Relaxed structures from a DFT study of P on O's site in HfZrO4 (P-1)

They can include metastable forms and reference structures, such as a clean host or a free molecule. Learned potentials proposed many of the starting structures, and made any amorphous part.

A periodic cell (Hf12O47PZr12, charge +2, atomic moments summing to 0.6 μB), relaxed in r2SCAN with forces of up to 0.23 eV/Å left:
72
Lattice="-6.0065 5.1987 -5.2178 -6.0416 -5.2094 -5.2139 -3.3502 0.0228 10.493" pbc="T T T"
O -8.562 -0.827 -7.007
Zr -10.302 0.221 -6.718
Hf -7.435 -2.333 -6.296
Hf -7.403 2.751 -6.288
O -9.114 1.733 -5.988
O -10.925 -1.246 -5.293
O -6.255 -3.871 -5.15
O -11.421 1.298 -5.053
O -6.283 1.268 -5.086
O -8.151 -1.697 -4.401
O -8.138 3.482 -4.407
Hf -9.865 -2.784 -4.08
Hf -9.826 2.406 -4.1
Hf -4.845 -2.741 -4.019
Zr -6.959 -0.185 -3.669
Zr -12.057 -0.146 -3.676
O -8.669 0.906 -3.362
O -5.379 -1.34 -2.661
O -5.317 3.878 -2.727
O -10.582 -1.329 -2.65
O -5.885 -3.827 -2.464
O -10.967 1.373 -2.422
O -5.831 1.382 -2.45
O -7.684 -0.891 -1.768
O -2.536 -0.892 -1.819
O -7.623 4.325 -1.786
O -12.845 -0.761 -1.615
Zr -4.255 0.24 -1.47
Zr -9.343 0.246 -1.434
Hf -6.505 -2.362 -1.013
Hf -6.435 2.837 -1.05
O -3.076 1.763 -0.786
O -8.175 -3.49 -0.685
O -8.106 1.749 -0.733
P -12.667 0.405 -0.396
O -4.919 -1.258 -0.07
O -10.018 -1.267 -0.045
O -5.371 1.311 0.178
O -10.33 1.373 0.21
O -7.252 -1.693 0.844
O -7.208 3.566 0.88
O -12.31 -1.868 0.966
Hf -8.968 -2.774 1.162
Hf -8.852 2.39 1.176
Zr -0.926 -0.222 1.534
Zr -11.143 -0.179 1.584
Zr -6.026 -0.213 1.568
O -2.608 0.937 1.832
O -7.72 0.896 1.894
O -12.913 0.983 1.854
O -7.793 -4.209 2.025
O -4.415 -1.332 2.539
O -9.638 3.841 2.512
O -9.569 -1.352 2.592
O -10.265 -3.813 2.731
O -10.048 1.347 2.816
O -4.919 1.36 2.791
O -6.775 -0.968 3.469
Zr -8.878 -5.022 3.663
Zr -3.312 0.261 3.74
Zr -8.478 0.221 3.785
Hf -5.435 -2.309 4.161
Hf -5.525 2.752 4.244
O -7.302 1.786 4.449
O -4.017 -1.223 5.145
O -9.15 -1.27 5.201
O -9.203 3.924 5.158
O -4.49 1.295 5.372
O -6.423 -1.819 5.956
Hf -8.057 2.415 6.377
Zr -5.272 -0.238 6.728
O -6.98 0.798 7.023
